Calculated properties

Formula & Space group & Theory & Result \\
\hline
Ca4AgAuN2 & Amm2 & r2SCAN & mean Ca Bader volume 13.9 Å3; mean Ag Bader volume 29.9 Å3; mean Au Bader volume 32.8 Å3; mean N Bader volume 20.5 Å3 \\
La₅PdTe₂ & #55 & r²SCAN+rVV10 & mean La Bader volume 27.3 Å3; mean Pd Bader volume 34.0 Å3; mean Te Bader volume 39.1 Å3 \\
Mg₂Ta₂Ir₃ & #166 & r2SCAN & mean Mg Bader volume 6.4 Å3; mean Ta Bader volume 14.2 Å3; mean Ir Bader volume 27.4 Å3 \\
ZnTeO3 & Pbca & r2SCAN & mean Zn Bader volume 10.2 Å3; mean Te Bader volume 18.6 Å3; mean O Bader volume 14.4 Å3 \\
MgAu4Zn2In & R-3m & r2SCAN & mean Mg Bader volume 5.4 Å3; mean Au Bader volume 22.8 Å3; mean Zn Bader volume 12.6 Å3; mean In Bader volume 16.0 Å3 \\
Pd5Ge & C2/m & r2SCAN & mean Pd Bader volume 15.4 Å3; mean Ge Bader volume 12.6 Å3 \\
Ca₂MgSn & #225 & r2SCAN & mean Ca Bader volume 16.2 Å3; mean Mg Bader volume 28.8 Å3; mean Sn Bader volume 52.5 Å3 \\
YRh₂Au & #123 & r2SCAN & mean Y Bader volume 12.7 Å3; mean Rh Bader volume 17.9 Å3; mean Au Bader volume 19.9 Å3 \\
Co₄NiRhIr₂ & #123 & r2SCAN & mean Co Bader volume 10.1 Å3; mean Ni Bader volume 10.8 Å3; mean Rh Bader volume 14.2 Å3; mean Ir Bader volume 16.9 Å3 \\
Th₄AmO₁₀ & #139 & r2SCAN & mean Th Bader volume 17.0 Å3; mean Am Bader volume 15.7 Å3; mean O Bader volume 13.1 Å3 \\
LiTiTe₂ & #164 & r2SCAN & mean Li Bader volume 3.9 Å3; mean Ti Bader volume 11.9 Å3; mean Te Bader volume 39.9 Å3 \\
Fr₂CuVS₄ & #70 & r²SCAN+rVV10 & mean Fr Bader volume 41.7 Å3; mean Cu Bader volume 13.4 Å3; mean V Bader volume 9.6 Å3; mean S Bader volume 32.3 Å3 \\